Relaxed structures from a DFT study of interstitial C at the coincidence interface of Al3Sc(111) with N-terminated TiN(111)

They can include metastable forms and reference structures, such as a clean host or a free molecule. Learned potentials proposed many of the starting structures, and made any amorphous part.

A periodic cell (Al54CN48Sc18Ti36), relaxed in r2SCAN with the first 36 atoms held:
157
Lattice="8.6688 5.0049 0 -8.6688 5.0049 0 2.8896 -1.6683 21.8474" pbc="T T T"
Ti 1.438 -0.829 17.757
Ti -2.889 1.67 17.79
Ti -0.014 1.67 17.79
Ti 2.89 1.67 17.79
Ti 5.765 1.67 17.79
Ti -4.341 4.185 17.79
Ti -1.451 4.177 17.757
Ti 1.438 4.185 17.79
Ti 4.328 4.176 17.757
Ti 7.218 4.185 17.79
Ti 0.001 6.675 17.79
Ti 2.876 6.675 17.79
N 0.024 -0.012 19.089
N 2.853 -0.012 19.089
N -1.451 2.543 19.089
N 4.328 2.543 19.089
N -2.866 4.993 19.089
N -0.037 4.993 19.089
N 2.913 4.993 19.089
N 5.742 4.993 19.089
N 1.438 7.548 19.089
N -4.341 2.508 19.23
N 1.438 2.508 19.23
N 7.218 2.508 19.23
Al 1.438 0.788 20.223
Al -5.83 3.368 20.223
Al -2.852 3.368 20.223
Al -0.051 3.368 20.223
Al 2.928 3.368 20.223
Al 5.728 3.368 20.223
Al 8.707 3.368 20.223
Al -1.451 5.793 20.223
Al 4.328 5.793 20.223
Sc -1.451 0.84 20.412
Sc 4.328 0.84 20.412
Sc 1.438 5.845 20.412
Sc -1.439 0.833 0.817
Al 1.443 0.822 0.837
Al -2.88 3.339 0.835
Al -0.013 3.34 0.838
Al 2.892 3.342 0.836
Al 5.763 3.342 0.835
Sc -4.342 5.838 0.818
Al -1.456 5.827 0.838
Sc 1.426 5.838 0.817
Al 4.329 5.822 0.823
Al -0.001 8.344 0.839
Al 2.866 8.344 0.831
Al 0.01 1.656 3.21
Al 2.909 1.663 3.21
Al -4.341 4.161 3.167
Sc -1.458 4.16 3.197
Al 1.434 4.167 3.205
Sc 4.329 4.177 3.182
Al 7.223 4.167 3.206
Al 2.861 6.65 3.169
Al -2.921 6.669 3.207
Al -0.02 6.66 3.21
Al 5.796 6.65 3.171
Sc 1.447 9.165 3.196
Al -1.423 2.476 5.538
Al 4.328 2.543 5.549
Al 2.86 4.986 5.547
Al 5.796 4.985 5.549
Sc 4.328 7.418 5.51
Al 1.412 7.481 5.538
Sc 1.448 2.5 5.591
Al -5.773 5.006 5.57
Al -2.909 5.005 5.569
Al -0.016 4.997 5.584
Al 8.674 4.996 5.584
Sc -1.46 7.505 5.592
C -4.34 4.2 6.75
Sc -1.465 0.877 7.938
Al -5.761 3.374 7.937
Al -2.919 3.374 7.937
Al -0.007 3.376 7.914
Al 2.85 3.388 7.943
Al 5.808 3.387 7.945
Al 4.329 5.83 7.942
Sc 1.454 5.884 7.937
Al -0.006 8.379 7.913
Al 1.408 0.898 7.966
Al -1.421 5.901 7.966
Sc -4.34 5.966 8
Sc -7.223 4.195 10.2
Sc -1.459 4.194 10.2
Sc 4.328 4.172 10.217
Al -2.858 1.661 10.397
Al -0.053 1.663 10.392
Al 2.914 1.666 10.422
Al -4.341 4.235 10.412
Al 1.438 4.239 10.397
Al 7.217 4.239 10.397
Al -2.928 6.671 10.421
Al 0.042 6.667 10.393
Al 2.845 6.667 10.396
N -4.341 2.512 11.398
N 1.433 2.523 11.402
N 7.224 2.523 11.4
N -0.038 0.035 11.53
N 2.914 0.034 11.539
N -1.452 2.485 11.53
N -2.927 5.039 11.54
N 0.025 5.039 11.53
N 2.851 5.037 11.531
N 5.804 5.038 11.531
N 1.44 7.49 11.531
N 4.328 2.482 11.554
Ti 1.433 0.837 12.835
Ti -5.795 3.35 12.833
Ti -2.886 3.351 12.833
Ti -0.014 3.354 12.829
Ti 2.889 3.355 12.838
Ti 5.767 3.356 12.838
Ti 8.67 3.355 12.829
Ti -1.447 5.842 12.834
Ti 4.328 5.841 12.834
Ti -1.454 0.846 12.862
Ti 4.328 0.847 12.871
Ti 1.44 5.851 12.863
N 1.438 -0.823 14.054
N -2.903 1.682 14.067
N -0.003 1.683 14.067
N 2.876 1.682 14.069
N 5.779 1.681 14.069
N -4.341 4.173 14.069
N -1.452 4.182 14.054
N 1.436 4.175 14.069
N 4.327 4.181 14.057
N 7.219 4.175 14.069
N -0.011 6.688 14.067
N 2.889 6.687 14.067
Ti -0.007 0.009 15.311
Ti 2.883 0.008 15.313
Ti -4.341 2.512 15.311
Ti -1.451 2.512 15.311
Ti 1.439 2.512 15.313
Ti 4.328 2.513 15.313
Ti 7.217 2.511 15.312
Ti -2.896 5.013 15.314
Ti -0.007 5.014 15.312
Ti 2.883 5.016 15.312
Ti 5.773 5.016 15.312
Ti 1.438 7.517 15.31
N -1.45 0.842 16.57
N 1.438 0.849 16.556
N 4.328 0.842 16.57
N -5.78 3.341 16.555
N -2.901 3.341 16.556
N -0.001 3.341 16.556
N 2.877 3.342 16.556
N 5.78 3.342 16.556
N 8.656 3.341 16.555
N 1.438 5.847 16.57
N -1.451 5.854 16.555
N 4.329 5.854 16.556

A slab (Al54CN48Sc18Ti36), relaxed in r2SCAN with the first 36 atoms held:
157
Lattice="8.6688 5.0049 0 -8.6688 5.0049 0 0 0 33.49" pbc="T T F"
Ti -2.889 1.67 12.505
Ti -0.014 1.67 12.505
Ti 2.89 1.67 12.505
Ti -7.231 4.176 12.472
Ti -4.341 4.185 12.505
Ti -1.452 4.176 12.472
Ti 1.438 4.185 12.505
Ti 4.328 4.176 12.472
Ti 7.217 4.185 12.505
Ti -2.904 6.675 12.505
Ti 0.001 6.675 12.505
Ti 2.876 6.675 12.505
N -1.452 2.543 13.804
N 4.328 2.543 13.804
N -8.645 4.993 13.804
N -5.816 4.993 13.804
N -2.866 4.993 13.804
N -0.037 4.993 13.804
N 2.913 4.993 13.804
N 5.742 4.993 13.804
N 1.438 7.548 13.804
N -4.341 2.508 13.945
N 1.438 2.508 13.945
N -1.451 7.513 13.945
Al -5.83 3.368 14.939
Al -2.852 3.368 14.939
Al -0.051 3.368 14.939
Al 2.928 3.368 14.939
Al 5.728 3.368 14.939
Al -7.231 5.793 14.939
Al -1.451 5.793 14.939
Al 4.328 5.793 14.939
Al 0.038 8.373 14.939
Sc -1.452 0.84 15.127
Sc -4.341 5.845 15.127
Sc 1.438 5.845 15.127
C -4.34 5.846 6.082
N -5.519 5.165 6.393
N -3.162 5.165 6.394
N -4.34 7.207 6.394
N 0.033 0.023 6.495
N -1.486 2.534 6.495
N 1.432 2.512 6.49
N -0.046 5.029 6.494
N 2.888 4.968 6.495
N 5.768 4.967 6.495
N -1.444 7.517 6.491
N 1.474 7.54 6.495
N 4.328 7.506 6.491
Ti -1.451 0.84 7.334
Ti 1.453 0.861 7.321
Ti -5.76 3.345 7.321
Ti -2.922 3.344 7.321
Ti 2.872 3.319 7.32
Ti 1.439 5.845 7.334
Ti -1.465 5.866 7.322
Ti -2.884 8.325 7.322
Ti -0.028 3.355 7.364
Ti 4.328 5.82 7.364
Ti 0.016 8.36 7.364
Ti -4.34 5.845 8.041
N -2.896 1.676 8.812
N -0.005 1.673 8.812
N 4.328 4.149 8.811
N -7.206 4.191 8.811
N -1.476 4.191 8.81
N 1.44 4.176 8.812
N 7.216 4.176 8.813
N -0.008 6.678 8.812
N 2.883 6.681 8.813
N 2.848 1.695 8.897
N -4.341 4.136 8.898
N -2.861 6.7 8.899
Ti -4.341 2.518 10.042
Ti -1.446 2.496 10.027
Ti 1.447 2.503 10.042
Ti 0.006 5.01 10.028
Ti 2.877 5.021 10.028
Ti 5.779 5.02 10.028
Ti 8.65 5.011 10.028
Ti -1.46 7.507 10.043
Ti 1.433 7.501 10.027
Ti 4.328 2.561 10.139
Ti -5.831 4.983 10.138
Ti -2.85 4.983 10.137
N -1.451 0.84 11.278
N 1.414 0.852 11.297
N -2.895 3.316 11.297
N -0.003 3.34 11.275
N 2.861 3.356 11.297
N 5.795 3.357 11.297
N -4.341 5.844 11.321
N 1.438 5.844 11.279
N 4.328 5.848 11.275
N -1.428 5.857 11.298
N -0.01 8.345 11.275
N 2.882 8.321 11.297
Al -2.905 1.681 17.402
Al 0.002 1.682 17.4
Al 2.875 1.681 17.404
Sc -7.23 4.178 17.385
Al -4.341 4.166 17.401
Sc -1.452 4.178 17.385
Al 1.438 4.166 17.399
Sc 4.328 4.177 17.385
Al -2.887 6.686 17.402
Al -0.015 6.686 17.402
Al 2.892 6.686 17.4
Al -1.451 9.17 17.399
Sc -4.342 2.51 19.747
Sc 1.437 2.511 19.747
Sc -1.452 7.516 19.747
Al -0.005 0.007 19.773
Al -1.452 2.514 19.775
Al 4.327 2.513 19.775
Al -5.788 5.012 19.774
Al -2.896 5.012 19.774
Al -0.01 5.011 19.774
Al 2.884 5.011 19.773
Al 5.769 5.011 19.774
Al 1.438 7.519 19.775
Sc -1.454 0.845 22.136
Al 1.436 0.842 22.135
Al -5.789 3.348 22.132
Al -2.896 3.348 22.132
Al -0.011 3.348 22.132
Al 2.883 3.348 22.132
Al 5.769 3.348 22.132
Sc -4.344 5.85 22.137
Al -1.454 5.847 22.135
Al 4.326 5.847 22.134
Sc 1.436 5.85 22.135
Al -0.006 8.353 22.131
Al -2.877 1.668 24.537
Al -0.037 1.667 24.537
Sc -7.236 4.184 24.475
Al -4.346 4.214 24.531
Sc -1.457 4.184 24.475
Al 1.433 4.214 24.531
Sc 4.322 4.184 24.475
Al 7.212 4.214 24.531
Al -5.766 6.673 24.537
Al -2.926 6.672 24.537
Al 0.013 6.673 24.537
Al 2.853 6.672 24.536
Sc -4.349 2.524 26.818
Sc 1.431 2.524 26.818
Sc -1.459 7.529 26.818
Al -0.04 0.036 26.983
Al -1.458 2.493 26.992
Al -5.768 5.04 26.99
Al -2.929 5.041 26.983
Al 0.01 5.04 26.99
Al 2.85 5.041 26.984
Al 5.79 5.041 26.99
Al -4.348 7.498 26.991
Al 1.431 7.498 26.991

A slab (Al54CN48Sc18Ti36), relaxed in r2SCAN with the first 36 atoms held:
157
Lattice="8.6688 5.0049 0 -8.6688 5.0049 0 0 0 33.49" pbc="T T F"
Ti -2.889 1.67 12.505
Ti -0.014 1.67 12.505
Ti 2.89 1.67 12.505
Ti -7.231 4.176 12.472
Ti -4.341 4.185 12.505
Ti -1.452 4.176 12.472
Ti 1.438 4.185 12.505
Ti 4.328 4.176 12.472
Ti 7.217 4.185 12.505
Ti -2.904 6.675 12.505
Ti 0.001 6.675 12.505
Ti 2.876 6.675 12.505
N -1.452 2.543 13.804
N 4.328 2.543 13.804
N -8.645 4.993 13.804
N -5.816 4.993 13.804
N -2.866 4.993 13.804
N -0.037 4.993 13.804
N 2.913 4.993 13.804
N 5.742 4.993 13.804
N 1.438 7.548 13.804
N -4.341 2.508 13.945
N 1.438 2.508 13.945
N -1.451 7.513 13.945
Al -5.83 3.368 14.939
Al -2.852 3.368 14.939
Al -0.051 3.368 14.939
Al 2.928 3.368 14.939
Al 5.728 3.368 14.939
Al -7.231 5.793 14.939
Al -1.451 5.793 14.939
Al 4.328 5.793 14.939
Al 0.038 8.373 14.939
Sc -1.452 0.84 15.127
Sc -4.341 5.845 15.127
Sc 1.438 5.845 15.127
C 0.625 6.315 5.942
N 0.077 5.23 6.196
N 1.29 7.332 6.196
N -4.366 2.528 6.503
N 1.409 2.52 6.503
N 4.311 2.504 6.495
N -1.429 2.554 6.493
N -5.814 4.969 6.493
N -2.869 5.04 6.522
N 5.767 5.027 6.495
N -0.018 9.977 6.522
N 2.843 5.034 6.623
N -1.471 7.525 6.565
Ti -1.464 0.867 7.339
Ti -4.371 5.842 7.338
Ti 1.421 0.833 7.355
Ti -5.763 3.346 7.356
Ti 0.001 3.32 7.358
Ti 2.887 3.317 7.368
Ti -2.899 3.361 7.355
Ti 5.729 3.367 7.363
Ti 4.351 5.854 7.368
Ti -1.55 5.898 7.479
Ti -0.102 8.406 7.479
Ti 1.568 5.769 7.758
N -2.897 1.678 8.834
N -0.01 1.704 8.804
N 2.879 1.672 8.834
N -4.369 4.164 8.804
N -1.44 4.197 8.817
N 7.219 4.186 8.829
N -2.904 6.673 8.829
N 1.426 9.162 8.818
N 1.426 4.163 8.859
N 4.336 4.172 8.858
N 0.001 6.675 8.85
N 2.888 6.696 8.859
Ti -0.005 0.04 10.046
Ti -1.465 2.517 10.042
Ti 1.438 2.535 10.041
Ti -5.801 5.016 10.043
Ti -2.925 4.991 10.045
Ti 5.79 5.007 10.039
Ti -4.33 7.498 10.039
Ti 4.305 7.498 10.04
Ti -0.037 5.014 10.099
Ti 2.9 5 10.093
Ti -1.443 7.508 10.088
Ti 1.419 7.536 10.1
N -1.453 0.846 11.289
N 1.438 0.858 11.279
N -5.778 3.344 11.282
N -2.912 3.332 11.279
N -0.005 3.335 11.283
N 2.885 3.328 11.295
N 5.774 3.341 11.279
N -4.348 5.842 11.288
N -1.473 5.848 11.289
N 1.438 5.845 11.305
N 4.341 5.85 11.295
N -0.02 8.364 11.289
Al -2.904 1.681 17.403
Al 0.004 1.681 17.4
Al 2.875 1.681 17.403
Sc -7.23 4.177 17.385
Al -4.34 4.165 17.399
Sc -1.45 4.177 17.385
Al 1.439 4.165 17.401
Sc 4.329 4.177 17.385
Al -2.887 6.685 17.401
Al -0.015 6.686 17.404
Al 2.893 6.686 17.402
Al -1.451 9.171 17.4
Sc -4.341 2.511 19.749
Sc 1.438 2.51 19.749
Sc -1.452 7.516 19.748
Al -0.005 0.006 19.773
Al -1.451 2.514 19.775
Al 4.328 2.514 19.776
Al -5.789 5.011 19.775
Al -2.895 5.011 19.774
Al -0.009 5.012 19.775
Al 2.884 5.012 19.774
Al 5.77 5.011 19.775
Al 1.438 7.518 19.776
Sc -1.453 0.845 22.136
Al 1.436 0.842 22.135
Al -5.789 3.348 22.133
Al -2.895 3.348 22.132
Al -0.01 3.348 22.133
Al 2.884 3.348 22.132
Al 5.769 3.348 22.133
Sc -4.343 5.85 22.136
Al -1.453 5.847 22.135
Sc 1.437 5.85 22.137
Al 4.326 5.848 22.135
Al -0.006 8.353 22.132
Al -2.876 1.668 24.537
Al -0.036 1.667 24.537
Sc -7.236 4.184 24.476
Al -4.345 4.214 24.532
Sc -1.456 4.184 24.476
Al 1.434 4.214 24.532
Sc 4.323 4.184 24.475
Al 7.213 4.214 24.532
Al -5.766 6.673 24.537
Al -2.926 6.672 24.537
Al 0.014 6.673 24.537
Al 2.854 6.672 24.537
Sc -4.348 2.524 26.819
Sc 1.431 2.524 26.819
Sc -1.458 7.529 26.819
Al -0.039 0.036 26.984
Al -1.458 2.493 26.991
Al -5.768 5.041 26.991
Al -2.929 5.041 26.984
Al 0.011 5.041 26.991
Al 2.85 5.041 26.984
Al 5.79 5.041 26.991
Al -4.348 7.498 26.991
Al 1.432 7.498 26.991

A slab (Al54CN48Sc18Ti36), relaxed in r2SCAN with the first 36 atoms held:
157
Lattice="8.6688 5.0049 0 -8.6688 5.0049 0 0 0 33.49" pbc="T T F"
Ti -2.889 1.67 12.505
Ti -0.014 1.67 12.505
Ti 2.89 1.67 12.505
Ti -7.231 4.176 12.472
Ti -4.341 4.185 12.505
Ti -1.452 4.176 12.472
Ti 1.438 4.185 12.505
Ti 4.328 4.176 12.472
Ti 7.217 4.185 12.505
Ti -2.904 6.675 12.505
Ti 0.001 6.675 12.505
Ti 2.876 6.675 12.505
N -1.452 2.543 13.804
N 4.328 2.543 13.804
N -8.645 4.993 13.804
N -5.816 4.993 13.804
N -2.866 4.993 13.804
N -0.037 4.993 13.804
N 2.913 4.993 13.804
N 5.742 4.993 13.804
N 1.438 7.548 13.804
N -4.341 2.508 13.945
N 1.438 2.508 13.945
N -1.451 7.513 13.945
Al -5.83 3.368 14.939
Al -2.852 3.368 14.939
Al -0.051 3.368 14.939
Al 2.928 3.368 14.939
Al 5.728 3.368 14.939
Al -7.231 5.793 14.939
Al -1.451 5.793 14.939
Al 4.328 5.793 14.939
Al 0.038 8.373 14.939
Sc -1.452 0.84 15.127
Sc -4.341 5.845 15.127
Sc 1.438 5.845 15.127
N -0.006 0.004 6.502
N -4.341 2.507 6.503
N -1.451 2.507 6.502
N 1.439 2.507 6.503
N 4.328 2.507 6.502
N -5.786 5.009 6.502
N -2.896 5.009 6.502
N -0.006 5.009 6.502
N 2.884 5.009 6.502
N 5.773 5.009 6.502
N -1.451 7.512 6.503
N 1.439 7.512 6.502
Ti -1.451 0.839 7.33
Ti 1.439 0.838 7.332
Ti -5.785 3.341 7.332
Ti -2.895 3.341 7.332
Ti -0.006 3.341 7.332
Ti 2.884 3.341 7.332
Ti 5.773 3.341 7.331
Ti -4.341 5.843 7.33
Ti -1.451 5.843 7.332
Ti 1.439 5.843 7.33
Ti 4.328 5.843 7.332
Ti -0.006 8.346 7.332
N -2.896 1.673 8.868
N -0.007 1.673 8.868
N 2.884 1.673 8.868
N -7.23 4.176 8.866
N -4.341 4.176 8.868
N -1.451 4.176 8.866
N 1.439 4.176 8.868
N 4.328 4.176 8.866
N 7.218 4.176 8.868
N -2.896 6.678 8.868
N -0.006 6.678 8.868
N 2.883 6.678 8.868
Ti -0.008 0.007 10.025
Ti -4.34 2.508 10.033
Ti -1.451 2.506 10.025
Ti 1.439 2.508 10.033
Ti 4.328 2.506 10.025
Ti -5.783 5.011 10.025
Ti -2.897 5.012 10.025
Ti -0.004 5.011 10.025
Ti 2.882 5.012 10.025
Ti 5.775 5.011 10.025
Ti -1.451 7.513 10.033
Ti 1.439 7.511 10.025
N -1.451 0.84 11.29
N 1.438 0.844 11.277
N -5.782 3.34 11.276
N -2.9 3.34 11.277
N -0.003 3.34 11.276
N 2.88 3.34 11.277
N 5.777 3.34 11.276
N -4.341 5.845 11.29
N -1.451 5.849 11.277
N 1.438 5.845 11.29
N 4.328 5.849 11.277
N -0.01 8.344 11.277
Al -2.912 1.681 17.399
Al 0.009 1.682 17.398
Al 2.876 1.681 17.406
Sc -7.219 4.179 17.384
Al -4.337 4.165 17.404
Sc -1.452 4.182 17.383
Al 1.433 4.165 17.403
Sc 4.316 4.178 17.383
Al -2.888 6.69 17.403
Al -0.014 6.69 17.405
Al 2.89 6.687 17.404
Al -1.452 9.167 17.391
Al -1.452 2.513 19.741
Al -8.662 5.004 19.745
Al 5.755 5.004 19.747
Sc -4.332 2.507 19.764
Sc 1.427 2.507 19.764
Al 4.323 2.517 19.781
Al -5.769 5.008 19.781
Al -2.873 5.015 19.782
Al -0.034 5.015 19.784
Al 2.865 5.009 19.781
Sc -1.452 7.528 19.753
Al 1.441 7.52 19.779
Al 5.752 3.342 22.13
Al -7.206 5.842 22.12
Al 4.3 5.84 22.119
Sc 7.216 5.788 22.091
Al -1.454 5.901 22.148
Al 0.01 8.347 22.129
Al -5.775 3.35 22.161
Al -2.887 3.373 22.158
Al -0.019 3.374 22.159
Al 2.87 3.35 22.159
Sc -4.334 5.86 22.155
Sc 1.427 5.861 22.153
C -1.454 2.574 23.361
Al 2.889 1.738 24.527
Sc -7.248 4.247 24.466
Sc 4.337 4.247 24.47
Al 7.213 4.215 24.54
Al 2.872 6.744 24.526
Al -2.873 1.718 24.554
Al -0.037 1.718 24.551
Al -4.383 4.299 24.575
Sc -1.455 4.315 24.616
Al 1.474 4.302 24.575
Al -2.944 6.756 24.559
Al 0.036 6.757 24.558
Sc -4.334 2.6 26.82
Sc 1.423 2.601 26.818
Sc -1.457 7.568 26.842
Al -0.045 0.108 26.974
Al 4.32 2.565 27.013
Al -5.795 5.11 26.989
Al 2.877 5.114 26.981
Al 5.801 5.112 26.985
Al 1.438 7.57 27.011
Al -1.454 2.558 27.12
Al -2.954 5.117 27.099
Al 0.041 5.114 27.106

A slab (Al54CN48Sc18Ti36), relaxed in r2SCAN with the first 36 atoms held:
157
Lattice="8.6688 5.0049 0 -8.6688 5.0049 0 0 0 33.49" pbc="T T F"
Ti -2.889 1.67 12.505
Ti -0.014 1.67 12.505
Ti 2.89 1.67 12.505
Ti -7.231 4.176 12.472
Ti -4.341 4.185 12.505
Ti -1.452 4.176 12.472
Ti 1.438 4.185 12.505
Ti 4.328 4.176 12.472
Ti 7.217 4.185 12.505
Ti -2.904 6.675 12.505
Ti 0.001 6.675 12.505
Ti 2.876 6.675 12.505
N -1.452 2.543 13.804
N 4.328 2.543 13.804
N -8.645 4.993 13.804
N -5.816 4.993 13.804
N -2.866 4.993 13.804
N -0.037 4.993 13.804
N 2.913 4.993 13.804
N 5.742 4.993 13.804
N 1.438 7.548 13.804
N -4.341 2.508 13.945
N 1.438 2.508 13.945
N -1.451 7.513 13.945
Al -5.83 3.368 14.939
Al -2.852 3.368 14.939
Al -0.051 3.368 14.939
Al 2.928 3.368 14.939
Al 5.728 3.368 14.939
Al -7.231 5.793 14.939
Al -1.451 5.793 14.939
Al 4.328 5.793 14.939
Al 0.038 8.373 14.939
Sc -1.452 0.84 15.127
Sc -4.341 5.845 15.127
Sc 1.438 5.845 15.127
N -0.006 0.004 6.503
N -4.341 2.507 6.504
N -1.451 2.507 6.503
N 1.439 2.507 6.504
N 4.328 2.507 6.503
N -5.786 5.009 6.503
N -2.896 5.009 6.503
N -0.006 5.009 6.503
N 2.884 5.009 6.503
N 5.773 5.009 6.503
N -1.451 7.512 6.504
N 1.439 7.512 6.503
Ti -1.451 0.839 7.33
Ti 1.439 0.838 7.332
Ti -5.786 3.341 7.332
Ti -2.895 3.341 7.332
Ti -0.006 3.341 7.332
Ti 2.884 3.341 7.332
Ti 5.773 3.341 7.332
Ti -4.341 5.843 7.33
Ti -1.451 5.843 7.332
Ti 1.439 5.843 7.33
Ti 4.328 5.843 7.332
Ti -0.006 8.346 7.332
N -2.896 1.673 8.868
N -0.007 1.673 8.868
N 2.884 1.673 8.868
N -7.23 4.176 8.867
N -4.341 4.176 8.868
N -1.451 4.176 8.867
N 1.439 4.176 8.869
N 4.328 4.176 8.867
N 7.218 4.176 8.869
N -2.896 6.678 8.868
N -0.006 6.678 8.868
N 2.883 6.678 8.868
Ti -0.008 0.007 10.025
Ti -4.341 2.508 10.033
Ti -1.451 2.506 10.025
Ti 1.439 2.508 10.033
Ti 4.328 2.506 10.025
Ti -5.783 5.011 10.025
Ti -2.898 5.012 10.024
Ti -0.004 5.011 10.025
Ti 2.882 5.012 10.025
Ti 5.775 5.011 10.025
Ti -1.451 7.513 10.033
Ti 1.439 7.511 10.025
N -1.451 0.84 11.29
N 1.438 0.844 11.277
N -5.782 3.34 11.276
N -2.9 3.34 11.276
N -0.003 3.34 11.276
N 2.879 3.34 11.277
N 5.777 3.34 11.276
N -4.341 5.845 11.29
N -1.451 5.849 11.277
N 1.438 5.845 11.29
N 4.328 5.849 11.277
N -0.01 8.345 11.277
Al -2.905 1.68 17.403
Al 0.003 1.682 17.399
Al 2.875 1.681 17.404
Sc -7.23 4.178 17.384
Al -4.342 4.165 17.4
Sc -1.452 4.177 17.384
Al 1.437 4.165 17.398
Sc 4.327 4.177 17.384
Al 7.218 4.168 17.401
Al -2.886 6.687 17.401
Al -0.015 6.687 17.403
Al 2.891 6.686 17.401
Sc 1.44 2.509 19.75
Sc -1.449 7.524 19.747
Sc 4.321 7.508 19.747
Al -0.004 0.011 19.779
Al -1.455 2.509 19.771
Al 4.33 2.515 19.777
Al -5.789 5.007 19.776
Al -2.896 5.012 19.766
Al -0.007 5.016 19.771
Al 2.88 5.008 19.779
Al 5.767 5.01 19.779
Al 1.438 7.52 19.779
Al 1.451 0.855 22.143
Al -5.796 3.347 22.137
Al -2.91 3.339 22.096
Al -0.011 3.347 22.102
Al 2.881 3.33 22.14
Al 5.767 3.353 22.138
Sc -4.335 5.845 22.138
Al 4.314 5.83 22.143
Al -1.453 5.867 22.099
Al 0.004 8.371 22.139
Sc -1.451 0.859 22.161
Sc 1.424 5.839 22.16
Sc -1.498 4.208 24.408
Sc -7.222 4.2 24.493
Al -4.353 4.205 24.532
Sc 4.313 4.164 24.494
Al 5.757 6.649 24.514
Al -5.734 6.653 24.547
Al -2.925 6.681 24.538
Al 0.015 6.714 24.513
Al -0.005 1.674 24.571
Al 1.444 4.178 24.565
Al 7.215 4.235 24.576
Al 2.833 6.655 24.581
C 0.009 3.341 25.767
Sc -4.289 2.501 26.817
Sc -1.412 7.485 26.818
Al -1.459 2.486 26.943
Al 0.014 5.039 26.939
Sc 1.54 2.457 26.954
Al -5.67 4.982 26.993
Al -2.873 5.006 27.013
Al 5.823 4.988 26.994
Al -4.25 7.44 26.998
Al 1.492 7.495 27
Al 2.924 5.05 27.076
Al -0.013 9.974 27.073
